Within HSE06 on r2SCAN geometries, an O atom (neighbours Ga at 1.85 Å (which has 3 O), Ga at 1.85 Å (4 O), Zn at 2.02 Å (4 O); 5.17 Å from the defect) at an O vacancy holding one H (charge 0; as H on metal; the missing O was bonded to 2 Ga and 2 Zn; nearest metals Ga at 1.8 Å, Zn at 2.6 Å, Zn at 2.8 Å, Zn at 3.3 Å and Ga at 3.4 Å) in a-GaZnO (Ga:Zn = 1:2) (remark: a learned potential made the glass; this form is never the stable one in HSE06) is found to have an atomic s spin population ρs in the PAW sphere of 0.004 electrons and a p component of the local spin magnetization in the PAW sphere of 0.055 electrons.
Within r2SCAN+rVV10, Ba-alloyed SrTiO3 perovskite with 7 Ba on the Sr sublattice per 8 formula units (stress-free crystal modeled by one SQS with R3m symmetry, pseudocubic lattice constants a ≤ b ≤ c) (remark: not checked against measurements; omits the quantum motion that keeps real SrTiO3 non-polar; includes local shifts around the defects) is found to have a site-averaged Ti polar displacement δa of 0.100 angstrom, a mean Ti polar displacement along the b axis of 0.100 angstrom and an average polar displacement of Ti along c of 0.100 angstrom.
Within hybrid DFT (HSE06), an O vacancy near the interface of orthorhombic Hf0.5Zr0.5O2(100) on amorphous SiO2 (3.3 Å into the amorphous SiO2 from interface 2, at a site bonded to 2 Si) (remark: one site in one model; a metastable level; this method missed its lab check; includes rebonding) is found to have a vertical level above valence band of orthorhombic Hf0.5Zr0.5O2 (charge +2 to +1) of 5.04 eV, an E_rel (q: +2 → +1, after the vertical transition) of 2.85 eV and a configuration coordinate displacement ΔQ for the +2/+1 transition of 11.3 amu^½ Å.
A random atom in a-InGaO (In:Ga = 1:1) (free of defects) was studied in LAK ΔSCF on r2SCAN geometries (remark: not checked against measurements; a learned potential made the glass), where its In 3d BE shift vs. the defect-free film's In mean (average of 8 sites) equals -0.08 eV, its minimum ΔEB(In 3d) over 8 sites, referenced to the mean for In in the defect-free film equals -0.48 eV, its shift in In 3d core-electron binding energy (ΔCEBE) from the In average of the film without defects, maximum of 8 sites equals 0.55 eV, its In 3d XPS BE shift variability between sites (1 SD, n = 8) equals 0.31 eV, its mean In 3d core-level binding-energy shift over the 3 sites bonded to 5 O (relative to the In mean in the defect-free film) equals -0.04 eV and its mean In 3d core-level binding-energy shift over the 4 sites bonded to 6 O (relative to the In mean in the defect-free film) equals -0.01 eV.
Within transition-state theory on optB88-vdW//r2SCAN+rVV10, the reaction Mo(NtBu)2(NMe2)2 → Mo(NtBu)(NMe2)2* + NtBu* (Mo(NtBu)2(NMe2)2 = bis(tert-butylimido)bis(dimethylamido)molybdenum) at a full inhibitor layer of ethanol (bound by EtOH → C2H5O* + ½ H2; 5.9 per nm²), less one molecule per cell, on Mo (110), bare (1.54 nm² surface unit cell, gas-phase pressure of 10 Pa) (remark: not checked against measurements; a higher saddle may lie on the way; a lower path may exist; a product has no bond to the surface, and might desorb; from a constrained structure, not a true saddle; the product can fall back, so it assumes a further step that takes 1 s; the reference layer relaxed to a lower form; with estimated vibrations) is found to have a log₁₀ of the net reaction rate per surface site (s⁻¹) at 150 °C, side reactions ignored of -44.7, a log₁₀ of the net reaction rate per surface site (s⁻¹) at 250 °C, side reactions ignored of -39.9 and a log₁₀ of the net reaction rate per surface site (s⁻¹) at 350 °C, side reactions ignored of -36.6.
The reaction O-H* + Ta(NMe2)5 → O-Ta(NMe2)4* + HNMe2 (first ligand exchange) on monoclinic HfO2(-111) ALD starting surface with 2.3 terminal hydroxyls and 2.3 bridging hydroxyls (OH) per nm² (surface supercell of 1.31 nm²) was studied in HSE06-D3(BJ)//r2SCAN+rVV10 (remark: not checked against measurements), where its binding energy before reaction (negative if bound) equals -1.71 eV, its E_rxn (separated products vs. separated reactants) equals -1.37 eV, its E_rxn at the most stable site found (separated products vs. separated reactants) equals -2.57 eV, its ΔE_rxn from the separated reactants to the adsorbed products, prior to desorption equals -2.18 eV and its energy needed to release the adsorbed product into the gas phase equals 0.81 eV.
Within r2SCAN+rVV10, the reaction [C2H3O2]* + Mo(MeCp)(CO)2(NO) → [C2H3O2]Mo(MeCp)(CO)(NO)* + CO (Mo(MeCp)(CO)2(NO) = dicarbonyl(methylcyclopentadienyl)(nitrosyl)molybdenum) at a full inhibitor layer of acetic acid (bound by AcOH + NH2* → C2H3O2* + NH3; 4.3 per nm²) on amorphous Si3N4 with surface densities of 4.3 NH2 and 4.3 NH per nm² (supercell area of 1.16 nm²) (remark: not checked against measurements; its edge-sharing tetrahedra may be unusually reactive; one patch of a glass that a learned potential made; the slab has a lower form) is found to have a ΔE, separated reactants → adsorbed products of 0.76 eV and a reaction energy including product desorption, relative to the separated reactants of 0.87 eV.
Within DFT (r2SCAN), a Ga atom (bonded to 4 O; 3.81 Å from the defect) at an O vacancy holding one H (charge +1; as H on metal; the missing O was bonded to 2 In and 2 Zn; nearest metals Zn at 1.7 Å, Zn at 2.0 Å, In at 2.1 Å, In at 3.0 Å and In at 3.5 Å) in a-InGaZnO4 obtained at a quenching rate of 270 K ps⁻¹ (remark: not checked against measurements; a learned potential made the glass; without the cell's charged background, about 0.2 eV higher per unit of positive charge; with the core hole its sign may differ) is found to have a ΔEB(Ga 1s, initial state) with respect to the pristine-film Ga average of 0.03 eV and a ΔEB(Ga 1s, initial state) with respect to the same site in the defect-free cell of -0.24 eV.
Within r2SCAN+rVV10, the reaction Si-CH3 + NH3 → Si-NH2 + CH4 of one molecule with one Si-CH3 bond in Si30C10O55H30 model of organosilicate glass (SiCOH) with a methyl-to-silicon ratio of 1:3 (pre-reaction complex at one representative 1.83 Å Si–C bond, attacked Si coordinated by 3 O and 1 C, leaving C by 3 H and 1 Si at 110°, 111° and 111° to that bond) (remark: the glass is a bond-switching model) is found to have a net atomic charge on the attacked Si (Bader) of 3.15 e, a net Bader charge on the departing C of -0.81 e, a net atomic charge of the molecule's N from Bader analysis of -1.19 e and a net atomic charge of the transferred H from Bader analysis of 0.39 e.
Within PBEsol + non-self-consistent spin-orbit coupling on rescaled r2SCAN geometries, a free-standing (001) slab, 0.79 nm thick, of dimolybdenum nitride (space group I4_1/amd) (thickness of 12 atomic planes) is found to have a Fermi-level DOS per atom of 0.451 states/(eV atom).
Within RPBE + defect scattering theory, the silicon vacancy in zirconium disilicide (space group Cmcm) (Wyckoff 4c site of Si, shortest interatomic distance 2.39 Å (to Si)) (remark: not checked against measurements; may not be converged with the cell's size) is found to have a direction-averaged residual resistivity per atomic percent in the dilute limit of 31.9 μΩ cm per at.%.
the first intermediate in the aqueous cleavage of the Si-O bond of SiF3-OSi(CH3)3 (a cluster model of a silylated oxide or low-k film) by water (helped by H3PO4) (3 further explicit waters, etchant at 1 mol/L, associative path; at this point: adduct) was studied in ωB97M-V/SMD//B3LYP-D4, where its Wiberg bond index of the Si–O bond to the leaving group equals 0.74, its intrinsic atomic orbital partial charge on the central silicon atom equals 2.02 e and its IAO-derived partial atomic charge on the O being displaced equals -1.01 e.